β-MnTe2O5
functional: r2SCAN+U and HSE06
wavenumber ν̃ of the most intense IR line: 670 cm^-1
absolute infrared intensity of the most intense band: 1109 km/mol
IR intensity summed over all modes: 6216 km/mol
highest infrared-active longitudinal optical mode frequency: 782 cm^-1

BaZnC2N4 (space group Pbca)
functional: DFT-r2SCAN
wavenumber ν̃ of the most intense IR line: 2042 cm^-1
absolute infrared intensity of the most intense band: 3493 km/mol
IR intensity summed over all modes: 7980 km/mol
highest infrared-active longitudinal optical mode frequency: 2145 cm^-1

MoTeS (space group R3m)
functional: r2SCAN+rVV10 and r2SCAN
wavenumber ν̃ of the most intense IR line: 164 cm^-1
absolute infrared intensity of the most intense band: 76.5 km/mol
IR intensity summed over all modes: 162 km/mol
highest infrared-active longitudinal optical mode frequency: 417 cm^-1

zinc blende gallium arsenide (space group F-43m)
functional: DFT-r2SCAN
wavenumber ν̃ of the most intense IR line: 265 cm^-1
absolute infrared intensity of the most intense band: 373 km/mol
IR intensity summed over all modes: 373 km/mol
highest infrared-active longitudinal optical mode frequency: 287 cm^-1
experiment: zone-centre LO phonon 292 cm⁻¹ (298 K, low electron density limit, Raman scattering)

CaTiP2O8 (space group C2/m)
functional: DFT-r2SCAN
wavenumber ν̃ of the most intense IR line: 913 cm^-1
absolute infrared intensity of the most intense band: 3171 km/mol
IR intensity summed over all modes: 14318 km/mol
highest infrared-active longitudinal optical mode frequency: 1219 cm^-1

wurtzite cadmium telluride
functional: r2SCAN+rVV10 and r2SCAN
wavenumber ν̃ of the most intense IR line: 141 cm^-1
absolute infrared intensity of the most intense band: 149 km/mol
IR intensity summed over all modes: 232 km/mol
highest infrared-active longitudinal optical mode frequency: 167 cm^-1
experiment: CdTe (zincblende, F-43m): zone-centre LO phonon 169 cm⁻¹

MgCu2SiSe3S (space group Cm)
functional: DFT-r2SCAN
wavenumber ν̃ of the most intense IR line: 462 cm^-1
absolute infrared intensity of the most intense band: 517 km/mol
IR intensity summed over all modes: 2058 km/mol
highest infrared-active longitudinal optical mode frequency: 487 cm^-1

CuMg2Co3O8 (space group R3m)
functional: r2SCAN+U and HSE06
wavenumber ν̃ of the most intense IR line: 556 cm^-1
absolute infrared intensity of the most intense band: 2083 km/mol
IR intensity summed over all modes: 6755 km/mol
highest infrared-active longitudinal optical mode frequency: 743 cm^-1

brownmillerite In2Sr2O5
functional: DFT-r2SCAN
wavenumber ν̃ of the most intense IR line: 272 cm^-1
absolute infrared intensity of the most intense band: 913 km/mol
IR intensity summed over all modes: 5493 km/mol
highest infrared-active longitudinal optical mode frequency: 658 cm^-1

In2MnTeO8 (space group Cmmm)
functional: r2SCAN+U and HSE06
wavenumber ν̃ of the most intense IR line: 541 cm^-1
absolute infrared intensity of the most intense band: 2302 km/mol
IR intensity summed over all modes: 11202 km/mol
highest infrared-active longitudinal optical mode frequency: 839 cm^-1

Ti3Zn2O8 (space group C2/m)
functional: DFT-r2SCAN
wavenumber ν̃ of the most intense IR line: 204 cm^-1
absolute infrared intensity of the most intense band: 4789 km/mol
IR intensity summed over all modes: 17163 km/mol
highest infrared-active longitudinal optical mode frequency: 751 cm^-1

Ag2CaF8 (space group I422)
functional: DFT-r2SCAN
wavenumber ν̃ of the most intense IR line: 572 cm^-1
absolute infrared intensity of the most intense band: 663 km/mol
IR intensity summed over all modes: 2215 km/mol
highest infrared-active longitudinal optical mode frequency: 626 cm^-1

Rb2Pd3S4 (space group Fddd)
functional: DFT-r2SCAN
wavenumber ν̃ of the most intense IR line: 293 cm^-1
absolute infrared intensity of the most intense band: 158 km/mol
IR intensity summed over all modes: 635 km/mol
highest infrared-active longitudinal optical mode frequency: 312 cm^-1

Hf4CaSr3O12 (space group Pm)
functional: DFT-r2SCAN
wavenumber ν̃ of the most intense IR line: 220 cm^-1
absolute infrared intensity of the most intense band: 2512 km/mol
IR intensity summed over all modes: 21918 km/mol
highest infrared-active longitudinal optical mode frequency: 808 cm^-1

C14H14CoN2O8 (space group P-1)
functional: r2SCAN+rVV10 and HSE06
wavenumber ν̃ of the most intense IR line: 3371 cm^-1
absolute infrared intensity of the most intense band: 5780 km/mol
IR intensity summed over all modes: 21568 km/mol
highest infrared-active longitudinal optical mode frequency: 3410 cm^-1

Mg2SnSiN4 (space group I-42m)
functional: DFT-r2SCAN
wavenumber ν̃ of the most intense IR line: 732 cm^-1
absolute infrared intensity of the most intense band: 2775 km/mol
IR intensity summed over all modes: 7670 km/mol
highest infrared-active longitudinal optical mode frequency: 864 cm^-1

Al3AsSe3 (space group Cm)
functional: r2SCAN+rVV10 and r2SCAN
wavenumber ν̃ of the most intense IR line: 316 cm^-1
absolute infrared intensity of the most intense band: 433 km/mol
IR intensity summed over all modes: 2388 km/mol
highest infrared-active longitudinal optical mode frequency: 449 cm^-1

InSbSe (space group Cm)
functional: r2SCAN+rVV10 and r2SCAN
wavenumber ν̃ of the most intense IR line: 171 cm^-1
absolute infrared intensity of the most intense band: 114 km/mol
IR intensity summed over all modes: 325 km/mol
highest infrared-active longitudinal optical mode frequency: 221 cm^-1

V2InO6 (space group P-1)
functional: r2SCAN+U and HSE06
wavenumber ν̃ of the most intense IR line: 576 cm^-1
absolute infrared intensity of the most intense band: 3175 km/mol
IR intensity summed over all modes: 13038 km/mol
highest infrared-active longitudinal optical mode frequency: 940 cm^-1

K2Pd3US6 (space group Fmmm)
functional: PBEsol+U
wavenumber ν̃ of the most intense IR line: 250 cm^-1
absolute infrared intensity of the most intense band: 315 km/mol
IR intensity summed over all modes: 1559 km/mol
highest infrared-active longitudinal optical mode frequency: 353 cm^-1

Se2S (space group C2)
functional: r2SCAN+rVV10 and r2SCAN
wavenumber ν̃ of the most intense IR line: 189 cm^-1
absolute infrared intensity of the most intense band: 37.2 km/mol
IR intensity summed over all modes: 94.4 km/mol
highest infrared-active longitudinal optical mode frequency: 331 cm^-1

Sr4CN4 (space group Pnma)
functional: DFT-r2SCAN
wavenumber ν̃ of the most intense IR line: 2026 cm^-1
absolute infrared intensity of the most intense band: 2176 km/mol
IR intensity summed over all modes: 8175 km/mol
highest infrared-active longitudinal optical mode frequency: 2059 cm^-1

Fe2SeS3 (space group Pm)
functional: DFT-r2SCAN
wavenumber ν̃ of the most intense IR line: 394 cm^-1
absolute infrared intensity of the most intense band: 596 km/mol
IR intensity summed over all modes: 2615 km/mol
highest infrared-active longitudinal optical mode frequency: 448 cm^-1

VCsOF3 (space group Pbam)
functional: r2SCAN+U and HSE06
wavenumber ν̃ of the most intense IR line: 472 cm^-1
absolute infrared intensity of the most intense band: 419 km/mol
IR intensity summed over all modes: 2020 km/mol
highest infrared-active longitudinal optical mode frequency: 1045 cm^-1

CsMnP (space group P4/nmm)
functional: r2SCAN+rVV10 and HSE06
wavenumber ν̃ of the most intense IR line: 274 cm^-1
absolute infrared intensity of the most intense band: 619 km/mol
IR intensity summed over all modes: 733 km/mol
highest infrared-active longitudinal optical mode frequency: 318 cm^-1

MnNiAg2O4 (space group P2/m)
functional: r2SCAN+U and PBEsol+U
wavenumber ν̃ of the most intense IR line: 435 cm^-1
absolute infrared intensity of the most intense band: 1695 km/mol
IR intensity summed over all modes: 4938 km/mol
highest infrared-active longitudinal optical mode frequency: 660 cm^-1

Ba2AlSbO6 (space group Fm-3m)
functional: DFT-r2SCAN
wavenumber ν̃ of the most intense IR line: 306 cm^-1
absolute infrared intensity of the most intense band: 6571 km/mol
IR intensity summed over all modes: 8610 km/mol
highest infrared-active longitudinal optical mode frequency: 675 cm^-1

CoSrN3 (space group C2/m)
functional: r2SCAN and HSE06
wavenumber ν̃ of the most intense IR line: 1815 cm^-1
absolute infrared intensity of the most intense band: 8345 km/mol
IR intensity summed over all modes: 9283 km/mol
highest infrared-active longitudinal optical mode frequency: 1953 cm^-1

yttrium oxyselenide (Y2O2Se) (space group P63/mmc)
functional: DFT-r2SCAN
wavenumber ν̃ of the most intense IR line: 360 cm^-1
absolute infrared intensity of the most intense band: 2137 km/mol
IR intensity summed over all modes: 3785 km/mol
highest infrared-active longitudinal optical mode frequency: 566 cm^-1

AlSbO3 (space group R-3)
functional: r2SCAN+rVV10 and r2SCAN
wavenumber ν̃ of the most intense IR line: 557 cm^-1
absolute infrared intensity of the most intense band: 1508 km/mol
IR intensity summed over all modes: 3979 km/mol
highest infrared-active longitudinal optical mode frequency: 823 cm^-1

SnB4S7 (space group Pmn21)
functional: DFT-r2SCAN
wavenumber ν̃ of the most intense IR line: 739 cm^-1
absolute infrared intensity of the most intense band: 1231 km/mol
IR intensity summed over all modes: 5162 km/mol
highest infrared-active longitudinal optical mode frequency: 773 cm^-1

Sr3Ba3As4P2 (space group P-62m)
functional: r2SCAN+rVV10 and r2SCAN
wavenumber ν̃ of the most intense IR line: 199 cm^-1
absolute infrared intensity of the most intense band: 729 km/mol
IR intensity summed over all modes: 2466 km/mol
highest infrared-active longitudinal optical mode frequency: 224 cm^-1